diffusion of the Al vacancy along the Σ9 (221)[1-10] symmetric tilt grain boundary in CsCl-type RuAl was studied in DFT-PBEsol (remark: not checked against measurements; not relaxed in its magnetic state), where its lowest-direction migration energy relative to bulk equals -1.03 eV and its migration barrier in the easiest direction minus the bulk's, plus the segregation energy equals -2.24 eV. Within HSE06 on r2SCAN geometries, an O atom (bonded to 1 In, 2 Ga and 1 Zn at 1.82 to 2.40 Å) in amorphous InGaZnO<sub>4</sub> quenched at 3 K/ps (sample 2, generated by quenching, no defect introduced) (remark: such values missed their lab check; a learned potential made the glass) is found to have an oxygen-17 quadrupolar coupling C_Q of 3.70 MHz. An In atom (bonded to 5 O at 2.05 to 2.19 Å) (the higher in coupling of 2 such) in In-Ga-O in the amorphous phase (In:Ga at. ratio 1:1) (sample 3, generated by quenching, no defect introduced) was studied in r2SCAN with semicore states (remark: such values missed their lab check, which had only other elements; a learned potential made the glass), where its ¹¹⁵In quadrupole coupling C_Q (eQV_zz/h) equals 289 MHz. Within DFT-r2SCAN, beta-LiAl (r2SCAN-relaxed structure) is found to have a v<sub>F</sub> (Fermi-surface average) of 5.67 ×10⁵ m/s.